NbOI$_{2}$ monolayer (NbOI$_{2}$ structure type), at -2% strain along the metal-oxygen chain axis with the other axis held, in a form with no polar shift, on the polar form's lattice
functional: r2SCAN+rVV10
remark: not checked against measurements; it has no polar well
total energy minus that of the polar form: 0.0 meV per 8-atom cell